DFT results

When hcp Ru (22-43)[1-100] symmetric tilt boundary is calculated with r²SCAN, the shortest ruthenium-ruthenium distance is 2.35 Å.